Relaxed structures from a DFT study of a Si vacancy near the interface of SiO2 on Si(111)

They can include metastable forms and reference structures, such as a clean host or a free molecule. Learned potentials proposed many of the starting structures, and made any amorphous part.

A periodic cell (H12O170Si363, charge -2), relaxed in HSE06:
545
Lattice="11.5491 13.3358 0 -11.5491 13.3358 0 -0.2515 0.7446 30.4363" pbc="T T T"
Si -2.007 3.62 0.559
Si -2.006 16.956 0.562
Si -0.109 0.284 0.704
Si 0.027 6.906 0.734
Si 3.749 6.937 0.738
Si -5.956 10.338 0.691
Si -1.97 10.26 0.678
Si 1.846 10.284 0.741
Si 5.598 10.335 0.697
Si -3.948 13.546 0.658
Si 7.604 13.543 0.66
Si -0.111 13.622 0.705
Si 1.959 16.794 0.748
Si 0.023 20.237 0.736
Si 3.756 20.27 0.74
Si -1.968 23.597 0.68
Si 1.846 23.618 0.741
Si 1.955 3.458 0.76
Si -7.773 13.735 0.803
Si 3.776 13.734 0.797
Si -5.876 16.939 0.84
Si 5.675 16.94 0.839
Si -3.929 6.861 0.861
Si -3.933 20.191 0.855
Si -3.966 9.178 1.365
Si 7.586 9.171 1.359
Si -3.901 15.804 1.409
Si -0.087 15.847 1.45
Si 7.649 15.803 1.408
Si -0.091 2.51 1.452
Si 1.894 5.727 1.495
Si -1.936 5.806 1.487
Si -0.062 9.142 1.5
Si -7.801 9.155 1.53
Si 3.748 9.156 1.531
Si -9.701 12.526 1.456
Si -5.879 12.527 1.514
Si -2.012 12.477 1.477
Si 1.848 12.528 1.454
Si 5.669 12.526 1.514
Si 9.54 12.476 1.48
Si -1.94 19.14 1.49
Si 1.896 19.061 1.489
Si -0.062 22.475 1.499
Si -5.891 19.16 1.588
Si 5.663 19.16 1.592
Si -7.729 15.844 1.774
Si 3.82 15.844 1.767
Si -0.082 2.501 3.829
Si -1.965 5.809 3.845
Si -3.937 9.174 3.77
Si 7.611 9.163 3.762
Si -9.706 12.506 3.827
Si -2.007 12.489 3.834
Si 1.843 12.507 3.826
Si 9.543 12.486 3.836
Si -3.906 15.814 3.798
Si -0.08 15.837 3.828
Si 7.644 15.813 3.797
Si -1.967 19.141 3.846
Si -0.078 22.481 3.849
Si 1.868 5.783 3.86
Si -0.077 9.149 3.85
Si -7.779 9.158 3.874
Si 3.769 9.157 3.875
Si -5.861 12.505 3.868
Si 5.686 12.502 3.867
Si 1.868 19.117 3.854
Si -5.87 19.164 3.92
Si 5.682 19.166 3.922
Si -7.761 15.831 4.061
Si 3.788 15.831 4.055
Si -3.909 4.705 4.607
Si 1.846 8.023 4.625
Si -5.839 8.069 4.642
Si -2.018 8.05 4.604
Si 5.708 8.065 4.643
Si -7.788 11.392 4.641
Si -3.93 11.381 4.625
Si -0.077 11.383 4.618
Si 3.757 11.389 4.644
Si 7.617 11.369 4.611
Si -1.995 14.712 4.623
Si 9.553 14.71 4.622
Si -3.912 18.039 4.609
Si -2.018 21.381 4.603
Si 1.847 21.357 4.621
Si -0.076 24.714 4.617
Si -0.062 4.704 4.659
Si 3.776 4.729 4.741
Si -9.727 14.708 4.674
Si -5.806 14.709 4.687
Si 1.822 14.708 4.673
Si 5.741 14.708 4.682
Si -0.061 18.038 4.658
Si 3.776 18.065 4.737
Si -3.913 4.716 6.968
Si -0.069 4.714 7.007
Si 1.85 8.037 6.979
Si -5.84 8.068 6.997
Si -2.01 8.055 6.977
Si 5.707 8.059 6.998
Si -7.781 11.392 6.998
Si -3.922 11.393 6.993
Si -0.081 11.387 6.977
Si 3.765 11.385 7.003
Si 7.624 11.367 6.973
Si -9.722 14.707 7.028
Si -5.824 14.711 7.031
Si -2.001 14.718 6.986
Si 1.829 14.707 7.028
Si 5.724 14.705 7.025
Si 9.548 14.711 6.983
Si -0.069 18.047 7.007
Si -3.915 18.051 6.968
Si -2.012 21.38 6.975
Si 1.847 21.371 6.974
Si -0.083 24.714 6.975
Si 3.777 4.724 7.067
Si 3.775 18.061 7.063
Si 1.841 23.597 7.749
Si -0.095 0.253 7.797
Si -2.001 3.602 7.763
Si 1.844 3.6 7.803
Si -3.926 6.939 7.778
Si -0.078 6.945 7.772
Si 3.778 6.952 7.796
Si -5.846 10.289 7.782
Si -1.999 10.278 7.779
Si 1.832 10.261 7.761
Si 5.698 10.278 7.784
Si -7.773 13.613 7.798
Si -3.909 13.611 7.818
Si -0.096 13.596 7.803
Si 3.775 13.608 7.796
Si 7.639 13.582 7.782
Si -5.825 16.942 7.782
Si -2.001 16.939 7.769
Si 1.845 16.935 7.803
Si 5.722 16.94 7.773
Si -3.929 20.269 7.784
Si -0.078 20.276 7.772
Si 3.78 20.293 7.787
Si -2.001 23.601 7.774
Si -2.003 3.607 10.112
Si 1.845 3.606 10.148
Si -3.929 6.946 10.143
Si -0.066 6.949 10.133
Si 3.783 6.938 10.141
Si -5.843 10.294 10.137
Si -1.997 10.293 10.145
Si 1.829 10.254 10.115
Si 5.702 10.27 10.14
Si 7.628 13.579 10.133
Si 1.846 16.941 10.149
Si 5.727 16.939 10.117
Si -5.819 16.95 10.126
Si -2.005 16.956 10.117
Si -3.933 20.268 10.148
Si -0.075 20.277 10.132
Si 3.777 20.285 10.132
Si -2.002 23.599 10.14
Si 1.833 23.592 10.098
Si -7.777 13.619 10.164
Si -3.921 13.646 10.182
Si -0.101 13.602 10.161
Si 3.774 13.607 10.161
Si 11.447 13.586 10.153
Si -0.093 2.488 10.895
Si -1.99 5.837 10.892
Si 1.86 5.83 10.93
Si -7.778 9.178 10.885
Si -3.915 9.18 10.919
Si 3.762 9.162 10.891
Si -9.711 12.468 10.891
Si -5.84 12.51 10.944
Si 1.834 12.471 10.895
Si 5.702 12.485 10.943
Si -0.095 15.839 10.91
Si 7.642 15.804 10.895
Si -7.751 15.868 10.905
Si 3.797 15.858 10.9
Si -5.858 19.147 10.944
Si -1.997 19.169 10.912
Si 1.859 19.168 10.92
Si 5.69 19.154 10.915
Si -3.922 22.495 10.935
Si -0.076 22.49 10.935
Si -0.093 9.161 10.957
Si -2.028 12.509 10.981
Si 9.527 12.476 10.967
Si -3.905 15.88 10.989
Si -0.092 2.486 13.236
Si -1.974 5.84 13.238
Si 3.761 9.155 13.227
Si -9.725 12.454 13.237
Si 1.823 12.461 13.24
Si 7.652 15.792 13.242
Si 3.81 15.88 13.246
Si 3.765 22.515 13.224
Si 1.879 5.823 13.293
Si -3.911 9.189 13.279
Si -0.107 9.156 13.335
Si -5.843 12.527 13.304
Si 5.701 12.474 13.308
Si 9.497 12.472 13.338
Si -7.737 15.905 13.251
Si -0.096 15.857 13.255
Si -5.839 19.143 13.301
Si 5.682 19.141 13.273
Si -2.017 19.179 13.256
Si 1.863 19.164 13.279
Si -3.918 22.464 13.293
Si -0.094 22.481 13.3
Si -2.059 12.546 13.352
Si -3.895 15.993 13.368
Si -9.664 14.717 13.838
Si -5.851 8.059 13.939
Si 1.871 14.724 13.851
Si 7.657 18.032 13.93
Si -0.061 4.707 14.021
Si 5.668 8.036 13.997
Si -7.776 11.388 14.036
Si 3.753 11.353 14.025
Si 5.707 14.728 14.029
Si -5.811 14.789 14.008
Si -0.08 18.08 14.038
Si 1.872 21.388 14.041
Si -2.042 8.026 14.131
Si 1.858 8.049 14.058
Si -0.138 11.406 14.07
Si 9.565 14.71 14.114
Si -2.011 14.794 14.141
Si -1.996 21.357 14.122
Si -0.117 24.704 14.072
Si 7.587 11.322 14.171
Si -3.961 11.384 14.177
Si -7.772 18.082 14.216
Si 3.761 18.073 14.179
Si -3.901 18.224 14.291
Si -9.656 14.654 16.12
Si 1.933 14.664 16.134
Si 7.663 17.982 16.242
Si 5.87 7.681 16.283
Si -5.839 8.062 16.253
Si -5.811 14.861 16.331
Si -0.061 4.699 16.365
Si 1.882 8.043 16.411
Si 3.79 11.231 16.365
Si -7.808 11.396 16.387
Si -0.194 11.432 16.425
Si 5.705 14.707 16.374
Si -0.067 18.079 16.387
Si 1.914 21.385 16.394
Si -0.231 24.608 16.43
Si -2.074 7.962 16.528
Si 9.583 14.699 16.506
Si -2.014 14.951 16.52
Si -2.185 21.016 16.461
Si 7.549 11.224 16.579
Si -4.002 11.388 16.59
Si 3.75 18.069 16.622
Si -7.834 18.032 16.669
Si -4.095 18.906 16.786
Si 3.803 13.499 17.019
Si -7.717 13.66 17.008
Si -0.005 13.728 17.05
Si 1.761 3.425 17.141
Si -4.096 6.791 17.142
Si 1.746 10.294 17.076
Si -11.505 13.551 17.051
Si 7.596 13.554 17.15
Si -3.94 13.718 17.147
Si 1.779 16.792 17.138
Si 5.774 16.957 17.148
Si -0.029 20.318 17.123
Si 1.771 23.617 17.076
Si -1.966 3.65 17.221
Si -0.044 6.924 17.153
Si 5.625 9.908 17.2
Si -5.71 17.101 17.162
Si 3.863 7.016 17.282
Si -5.98 10.187 17.255
Si -2.066 10.199 17.285
Si -2.132 17.327 17.276
Si 3.876 20.398 17.284
Si -2.11 23.276 17.251
O -4.529 19.36 18.432
H 3.747 13.554 18.498
H -7.777 13.69 18.486
O -11.024 13.745 18.632
O 0.506 13.841 18.629
O 1.466 2.962 18.721
O -4.644 6.468 18.693
O 1.606 10.329 18.71
O 1.538 16.351 18.731
O 1.623 23.595 18.714
O 5.285 9.759 18.837
O 7.413 13.786 18.777
O -4.129 13.861 18.782
O -5.456 16.974 18.822
O 6.125 17.214 18.754
O -1.842 3.895 18.86
O 4.139 7.391 18.902
O -6.272 9.862 18.873
O -2.014 9.99 18.936
O -1.748 17.314 18.911
O 4.152 20.796 18.894
O -2.044 23.154 18.918
Si 0.171 6.821 19.481
Si -10.378 14.928 19.527
Si 1.184 14.994 19.537
Si 0.127 20.158 19.459
Si -4.955 18.315 19.604
Si 6.556 18.51 19.632
Si -6.975 8.739 19.83
Si 4.543 8.685 19.819
H 1.12 19.12 19.84
H 1.221 5.85 19.859
O -1.279 6.25 20.039
O 0.601 8.287 20.095
Si 1.612 9.566 20.121
O 8.014 11.614 20.072
O -3.579 11.692 20.115
Si 8.017 13.217 20.141
Si -3.525 13.302 20.146
O -1.332 19.676 20.061
Si 1.648 22.885 20.144
Si -2.032 4.81 20.191
O -9.025 14.408 20.246
Si -2.022 18.2 20.241
O 0.721 21.536 20.192
O -2.011 13.803 20.339
O 2.521 14.43 20.254
Si -2.642 23.631 20.334
O -3.624 4.915 20.446
Si -2.642 10.405 20.361
O 9.507 13.778 20.351
O 3.145 9.195 20.461
O -3.618 18.161 20.516
O 3.186 22.552 20.516
O -6.192 18.669 20.627
O 0.116 1.854 20.718
O 0.131 15.26 20.728
O 5.313 18.711 20.669
O -3.539 9.251 21.043
O -5.987 8.486 21.115
O 5.509 8.481 21.133
O -3.574 22.539 21.067
O 1.128 10.646 21.218
O 1.144 23.962 21.226
O -1.483 10.732 21.415
O 7.161 13.716 21.385
O -4.348 13.832 21.397
Si -0.914 14.248 21.427
Si 10.62 14.19 21.432
O -1.462 23.965 21.368
O -1.44 4.125 21.511
O -6.796 14.706 21.536
O 4.749 14.696 21.538
O -1.358 17.563 21.557
Si -8.393 14.784 21.672
Si 3.152 14.786 21.685
H 1.404 20.55 21.844
O -0.156 12.915 21.936
O -0.194 26.183 21.932
Si -4.811 9.146 22.035
Si 6.692 9.139 22.044
Si -0.107 11.302 22.002
Si -0.124 24.572 21.999
O -8.836 16.281 22.11
O 2.714 16.281 22.137
Si -6.34 18.821 22.226
Si 5.191 18.836 22.276
Si -5.53 14.204 22.383
Si 6.016 14.178 22.376
O 1.405 6.822 22.566
O -5.23 10.594 22.619
O 6.302 10.612 22.604
O -1.547 15.141 22.628
O -4.908 6.068 22.68
O 3.95 6.406 22.718
O 10.02 15.084 22.651
O -4.914 19.418 22.671
O 1.309 20.097 22.684
O -8.917 13.765 22.826
O 2.637 13.761 22.84
O 3.948 19.772 22.767
Si -1.121 3.316 22.853
H 0.633 7.246 22.938
Si -1.108 16.697 22.875
O -6.418 17.423 23.041
O 5.117 17.428 23.07
O 0.422 3.42 23.219
O -5.972 12.949 23.268
O 5.57 12.967 23.318
O 6.6 15.326 23.338
O 0.426 16.719 23.293
O -4.404 8.377 23.424
O -4.983 15.31 23.407
Si 1.985 3.377 23.494
O 0.017 10.845 23.536
Si 1.993 16.706 23.53
O -4.481 21.729 23.455
O -0.006 24.139 23.538
Si 2.568 6.328 23.579
Si 2.547 19.659 23.609
Si 6.037 11.547 23.886
Si -5.51 11.55 23.881
O 2.442 4.797 24.045
Si -4.505 6.873 24
Si -4.542 20.213 24.005
O -1.85 3.981 24.119
Si -5.569 16.606 24.137
Si 5.997 16.585 24.123
O -1.858 17.341 24.139
O 2.452 18.127 24.076
Si -9.286 14.033 24.385
Si 2.28 14.028 24.402
O -3.114 6.297 24.624
O -9.209 15.622 24.633
O -3.15 19.652 24.64
O -10.802 13.594 24.665
O 0.763 13.593 24.688
O 2.377 15.613 24.658
O -6.733 11.042 24.798
O 4.822 11.025 24.807
O -4.332 17.377 24.8
O 7.228 17.367 24.785
Si 0.719 10.573 24.948
O -4.226 11.749 24.864
O 7.327 11.736 24.864
H -1.683 13.103 24.889
H 9.853 13.106 24.897
Si 0.712 23.898 24.95
O 2.291 24.212 24.931
O 2.377 7.133 24.989
O 2.299 10.864 24.951
O 2.388 20.459 25.02
Si -2.901 4.73 25.053
Si -2.915 18.089 25.063
O -5.764 19.943 25.06
O 5.823 19.969 25.059
O 0.585 9.008 25.278
O -8.247 13.24 25.334
O 3.316 13.227 25.346
O 0.586 22.351 25.322
O -6.55 16.22 25.362
O 5.043 16.153 25.353
Si 3.549 11.646 25.581
Si -8.012 11.656 25.568
Si -0.43 13.055 25.637
Si -0.434 26.392 25.63
O 0.006 11.533 26.035
O 0.005 24.875 26.028
Si 1.477 7.923 26.072
Si 1.469 21.247 26.086
Si -4.019 11.974 26.455
Si 7.533 11.965 26.455
O -2.46 4.623 26.607
O -2.475 17.976 26.618
Si -5.818 19.602 26.643
Si 5.744 19.596 26.636
O -4.032 13.537 26.85
O 7.513 13.53 26.849
O -2.619 11.295 26.905
O 8.933 11.292 26.91
Si -6.464 16.597 26.928
Si 5.091 16.572 26.912
O 0.35 7.131 26.955
O -0.573 13.946 26.965
O 10.988 13.952 26.958
O -5.745 18.044 27.049
O 5.79 18.029 27.006
O 0.342 20.452 26.967
O -4.493 6.99 27.182
O 2.475 8.576 27.171
O -7.796 11.445 27.163
O 3.759 11.438 27.176
O -4.52 20.373 27.171
O 2.468 21.894 27.191
O 4.362 6.791 27.287
O 6.359 11.249 27.271
O -5.194 11.259 27.27
O 4.383 20.129 27.284
O 3.64 16.638 27.591
O -7.911 16.664 27.617
O -5.637 15.459 27.705
O 5.923 15.46 27.723
O -0.614 3.139 27.802
O -0.919 9.37 27.79
O -3.07 15.742 27.821
O 8.491 15.73 27.814
O -0.623 16.476 27.795
O -0.921 22.703 27.802
Si -2.127 3.694 27.891
O -9.973 15.117 27.941
O 1.567 15.115 27.94
Si -2.134 17.039 27.892
Si 3.755 8.077 28.024
O -6.669 9.229 28.018
O 4.882 9.223 28.03
Si -6.547 10.834 27.998
Si 5.011 10.828 28.007
Si -4.255 14.685 27.962
Si 7.302 14.677 27.965
Si 3.762 21.409 28.023
Si -0.02 1.652 28.051
O -2.065 7.044 28.099
Si -0.63 7.787 28.074
Si -2.241 10.264 28.088
Si -0.03 14.991 28.051
O -2.082 20.384 28.091
Si -0.642 21.116 28.074
Si -2.238 23.602 28.099
O -3.476 9.223 28.233
Si -3.564 7.614 28.303
Si -3.577 20.961 28.301
O -3.478 22.57 28.263
Si -8.854 15.979 28.718
Si 2.696 15.973 28.707
O -2.323 4.416 29.333
O -2.319 17.757 29.338
O -0.45 1.081 29.497
O 0.017 7.624 29.537
O 3.368 7.695 29.532
O -2.085 11.081 29.468
O -6.497 11.344 29.52
O 5.063 11.343 29.526
O -4.255 14.079 29.456
O 7.307 14.071 29.458
O -0.457 14.421 29.499
O 0 20.946 29.54
O 3.395 21.021 29.535
O -2.075 24.43 29.471
O 1.991 3.82 29.603
O -8.035 14.921 29.642
O 3.512 14.916 29.634
O 2.003 17.157 29.591
O -4.248 7.232 29.695
H 1.61 10.991 29.685
O -4.259 20.556 29.69
H 1.61 24.326 29.685
H -6.29 17.695 29.797
H 5.264 17.701 29.795
